Computed values

- tetragonal SrFe$_2$Se$_4$ (I4/m): HSE06 (remark: doubtful: it includes the strain energy of another functional's geometry) formation energy from the elements -0.6 eV per atom
- rhombohedral Rb$_2$K$_2$HgP$_2$ (R$\bar{3}$m): PET-OMat-S (machine-learned potential) formation energy from the elements -0.4 eV per atom